Simulation summary

HSE06-D3(BJ)//r2SCAN+rVV10 run on Cu2O(100) with 5.6 bridging OH per nm² (a model of copper's native oxide), reaction [C2H5O]* + Hf(NMe2)4 → NMe2* + [C2H5O]Hf(NMe2)3 (Hf(NMe2)4 = tetrakis(dimethylamido)hafnium) at a full inhibitor layer of ethanol (bound by EtOH + OH* → C2H5O* + H2O; 5.6 per nm²), less one molecule per cell,, 1.43 nm² cell (remark: not checked against measurements; other bonds change too) finished: energy of the separated products relative to the separated reactants = 0.91 eV
PBE0-D3(BJ) run on gaseous [Mg(NH2)2]2 finished: electric dipole moment = 0.02 D, E(HOMO) = -5.77 eV, calculated HOMO-LUMO separation = 4.74 eV, E_ZPVE = 266.4 kJ mol⁻¹, standard absolute molar entropy, 298 K = 410 J/(mol K), strongest IR band position (harmonic) = 713 cm⁻¹
RPBE run on a 2-atom Ni cluster on Ta(110), lowest form found, unreacted with the surface (remark: the same calculation in r2SCAN+rVV10 missed its lab check) finished: energy gain per atom on clustering of isolated adatoms (positive if clustering is favorable) = 0.01 eV, energy cost of splitting off one atom as an isolated adatom = 0.02 eV, excess energy per atom relative to the bulk metal = -0.42 eV, cohesive energy per atom of the adsorbed cluster, including its bonding to the surface, vs. free atoms (positive = bound) = 4.55 eV
PBE0-D3(BJ) run on gas-phase reaction BMe2(SiH3) → BMe2 + SiH3 (remark: not checked against measurements) finished: bond dissociation enthalpy at 298 K = 339.4 kJ mol⁻¹, ΔS(298 K, 1 bar) for the reaction = 153 J/(mol K)
transition-state theory on optB88-vdW//r2SCAN+rVV10 run on clean Mo(110), tricarbonyl(cycloheptatriene)molybdenum adsorbed on a full inhibitor layer of butanal (bound by butanal → C4H7O* + ½ H2; 5.9 per nm²), slab cell with a surface area of 1.54 nm² (remark: not checked against measurements; with estimated vibrations) finished: log10 of the rate constant for non-dissociative desorption in s⁻¹ at 150 °C = 10.8, log10 of the rate constant for non-dissociative desorption in s⁻¹ at 250 °C = 12.2, log10 of the rate constant for non-dissociative desorption in s⁻¹ at 350 °C = 13.1
ωB97M-V//r2SCAN+rVV10 run on atomic F adsorbed on GaAs(100)-(2×2), ending in As-S pairs, 0.78 adsorbates per nm² (remark: not checked against measurements; a bond of the surface opens) finished: binding energy to the surface (negative if bound) = -3.20 eV, adsorption energy using one-half the total energy of free F₂ as the zero = -2.38 eV
r2SCAN+rVV10 run on Si(110) with a single hydrogen atom chemisorbed on each first-layer silicon atom, etch step (*Si)(*SiH)2Si(OH) + H2O2(g) → (*SiH)2Si(OH)2 + *Si(OH) (H2O2 breaking the Si-Si back bond), 1.25 nm² slab model (remark: its k-points omit Γ, so the gap may be too wide) finished: highest occupied orbital energy of the initial slab on the absolute vacuum scale = -5.38 eV, vacuum-referenced lowest unoccupied eigenvalue of the slab prior to the step = -3.31 eV, E_HOMO − E_vac of the slab (after the step, any gaseous product desorbed) = -5.16 eV, vacuum-referenced energy of the slab's lowest unoccupied state after reaction and desorption of any volatile product = -3.07 eV
G0W0@r2SCAN + r2SCAN relaxation energies run on α-quartz GeO₂, Moᵢ defect (remark: a lower state may be missing; less sure for a partly filled d or f shell; an unsure finite-size correction; the host's gap may be too narrow; not converged with the cell's size; not checked against measurements) finished: (+3/+2) charge transition level above the VBM = 3.32 eV, (+2/+1) charge transition level above the VBM = 3.75 eV
a collision-limit estimate on ωB97M(2)//PBE0-D3(BJ) run on gas-phase reaction GeFCl3 → GeCl3 + F (remark: not checked against measurements) finished: log10 of an upper bound on the high-pressure rate constant in s⁻¹ at 200 °C = -38.0, log10 of an upper bound on the high-pressure rate constant in s⁻¹ at 300 °C = -28.3, log10 of an upper bound on the high-pressure rate constant in s⁻¹ at 400 °C = -21.5
ωB97M-V//ωB97X-D3(BJ) run on dissociative attachment process e + GeBr₄ → Br + GeBr₃⁻ in the gas phase (remark: not checked against measurements) finished: thermochemical threshold at 0 K = -0.89 eV
ωB97M-V//ωB97X-D3(BJ) run on reaction RuHF₂(g) → RuHF(g) + F(g) (remark: not checked against measurements; a ground state's spin is unsure) finished: BDE at 0 K = 4.80 eV
PBE0-D3(BJ)//ωB97X-D3(BJ) run on the gas-phase dissociative electron attachment e⁻ + Ga(vinyl)2 → Ga(vinyl)⁻ + C2H3 (remark: not checked against measurements) finished: thermochemical threshold at 0 K = 1.62 eV
optB88-vdW//rev-vdW-DF2 run on CH₃CHC(O)CHCCHC* + O* → CH₂CHC(O)CHCCHC* + OH* step on the (0001) surface of Ru (remark: the same calculation in rev-vdW-DF2 missed its lab check) finished: barrier height from the separately adsorbed reactants = 1.43 eV
hybrid DFT (HSE06) run on Si₃N₄-on-silicon system with (001) substrate orientation, N atom (bonded to 2 Si at 1.63 to 1.65 Å with an angle of 127°; 0.0 Å from the defect's centre; 0.3 Å into the amorphous Si3N4 from the interface) at an N dangling bond (backed by two Si) (charge -1; 0.3 Å into the amorphous Si3N4 from the interface) in a stack (remark: one small model of the interface) finished: IAO partial charge on N in the ground state = -1.16 e
rev-vdW-DF2 with HSE06 band edges run on B-Ta₂O₅, H_O defect, site 8f (2 Ta, ⟨d⟩ = 1.92 Å), chemical potentials of the pure elements (remark: not checked against measurements) finished: formation energy for EF in the middle of the band gap = 3.35 eV, q minimizing the formation energy E_f(q) at EF = Eg/2 above the VBM = 1 e
PBE0-D3(BJ)//ωB97X-D3(BJ) run on reaction SOBr₂(g) → SBr₂(g) + O(g) (remark: not checked against measurements) finished: BDE at 0 K = 4.24 eV
r2SCAN+rVV10 run on initially bare InP(110), after adsorbing 4.1 HF per nm², 1.47 nm² cell (remark: a rebuilt layer, which a real surface needn't reach) finished: mean Bader charge before modification of surface P bonded to 1 H of the added atoms = -0.83 e, post-modification mean Bader charge of surface P bound to 1 added H = -0.08 e, average initial length of the P–In back bonds left unbroken by the modification, for surface P atoms that bond to 1 added H = 2.524 angstrom, mean bond distance from surface P carrying 1 added H to its back-bonded In neighbours, intact bonds, after modification = 2.569 angstrom
ωB97M-V/C-PCM//B3LYP-D4 with no outer waters run on the aqueous equilibrium [Au(H2O)2]⁺ + NH3 ⇌ [Au(NH3)(H2O)]⁺ + H2O (remark: the same calculation in ωB97M-V/SMD missed its lab check) finished: log K for binding at 25 °C = 15.9
ωB97M-V//r2SCAN+rVV10 run on methylated amorphous SiO2 (a model of SiOCH), with 2.8 Si-CH3 and 1.4 OH per nm², (2,4-dimethylpentadienyl)(ethylcyclopentadienyl)ruthenium adsorbed on a full inhibitor layer of (dimethylamino)trimethylsilane (bound by SiMe3(NMe2) + H* → SiC3H9* + C2H7N; 0.7 per nm²), 1.45 nm² cell (remark: not checked against measurements; one patch of a glass that a learned potential made; the slab may have a lower form) finished: adsorption energy for molecular (undissociated) adsorption, negative if favourable = -0.80 eV
r2SCAN+rVV10 run on a-InGaZnO₄ with an OH site density of 6.9 sites/nm², full inhibitor layer of butanethiol (bound by BuSH + OH* → C4H9S* + H2O), surface cell area 1.16 nm², 5.2 molecules nm⁻² (remark: this method missed its lab check on layers' densities and losses; one patch of a glass that a learned potential made; the slab has a lower form) finished: average energy change of the reaction per molecule = -0.46 eV, re-adsorption reaction energy of the least strongly bound molecule = -0.11 eV
B3LYP-D4/C-PCM run on second intermediate in the aqueous cleavage of the Si-N bond of Si(NH2)2F-NHSiH3 (a cluster model of silicon nitride) by water, 6 further explicit waters, in pure water, associative path; at this point: adduct finished: r(Si–N_leaving) = 1.721 angstrom, interatomic distance between Si and O in the new bond = 1.886 angstrom, angle between the newly bound group and the leaving group at the reaction center = 90 degrees
r2SCAN with HSE06 band edges run on InAl₇N₈ (space group Cm, no. 8), P_N defect, ordered alloy, Wyckoff position 2a, coordinated by 4 Al at an average distance of 1.94 Å (remark: such peaks were too low in GaN) finished: free-to-bound emission peak (radiative electron capture, initial q = +1) = 2.75 eV
rev-vdW-DF2 run on CH3C(CH3)CH3 adsorbed on Hf/N-terminated HfN(100) (remark: the program warned about an electronic state) finished: net Bader charge of the adsorbate = -0.69 e, work function shift on adsorption at 1 adsorbate per 1.03 nm² = 0.32 eV, largest harmonic frequency of the adsorbed species = 2956 cm⁻¹
DFT (r2SCAN) run on MoSi2 (space group I4/mmm), C11b structure, in tension along [001], other stresses relaxed (remark: this method missed its lab check; in r2SCAN an instability sets in before the peak) finished: ideal tensile strength (first maximum of the true stress) = 38.0 GPa, σ_ideal/E = 0.075
r2SCAN+rVV10 run on silicon (amorphous, hydrogenated, 10 at.% H, cell formula H₁₂Si₁₀₈), reaction Si-Si + H2 → Si-H + H-Si of one molecule with one Si-Si bond, at one 2.33 Å bond picked as typical, with the attacked Si bonded to 4 Si, and the leaving Si to 4 Si at angles of 89°, 111° and 134° to the bond, at the transition state (remark: a learned potential made the glass; other bonds change too) finished: imaginary frequency (rest of the glass fixed) = 1242 cm⁻¹, Si(attacked)–Si(leaving) distance = 2.47 angstrom, interatomic distance from the attacked Si center to the attacking H of the reacting molecule = 1.68 angstrom, distance of the transferred hydrogen from the incoming molecule's attacking hydrogen = 1.21 angstrom, leaving Si–transferred H separation = 1.81 angstrom
rev-vdW-DF2 run on (CH₃)₃CN-covered Si-terminated Mo₃Si(110), lateral cell area: 2.03 nm² (remark: not checked against measurements; the surface itself rearranges; a forced packing, past saturation; may be far too high, as forms that rebuild the surface were set aside) finished: E_f/adsorbate (mean) at 4.9 per nm², gas references CH₄, NH₃ and H₂ = 3.41 eV
r2SCAN+rVV10//rev-vdW-DF2 run on TaBr₅ adsorbed on Al-terminated Al₃Ta(110) precovered with 7.2 Br per nm², lateral cell area: 1.4 nm² (remark: the same calculation in rev-vdW-DF2 missed its lab check on clean surfaces; the surface itself rearranges; may include a further rebuilding of the surface) finished: ΔE_ads (negative for stable adsorption) = -0.52 eV
HSE06 on r2SCAN geometries run on added Ru atom in a-Si:H (H content 10 at.%), EF at midgap (remark: not checked against measurements; a learned potential made the glass) finished: preferred charge state = 0.00 e
PBEsol ΔSCF on r2SCAN+rVV10 geometries run on bare C54-TiSi2(001), O atom (bonded to H, and to Ti of the surface) of intact adsorbed OH, coverage 0.64 per nm² (remark: not checked against measurements; the thin slab distorts; the surface is metastable, as it has a lower form) finished: EB(O 1s) + Φ(adsorbate-free surface) − EB(O 1s of O bonded to 2 H in gas-phase H₂O) = -5.03 eV
ωB97M(2)//PBE0-D3(BJ) run on gas-phase reaction SbCl2Br → SbCl2 + Br finished: bond dissociation enthalpy at 298 K = 273.6 kJ mol⁻¹
DD-RSH-CAM run on hexagonal BN, Br_N defect finished: highest stable charge q = 2 e, lowest stable charge state = -2 e
DFT (r2SCAN) run on Rh (space group Fm3̄m, no. 225), Nᵢ defect, energetically preferred site, N with 6 neighboring Rh finished: N LVM energy (lowest of 3 modes, fixed host) = 59 meV, N LVM energy (middle of 3 modes, fixed host) = 59 meV, highest vibrational mode energy ħω of N (host atoms fixed) = 59 meV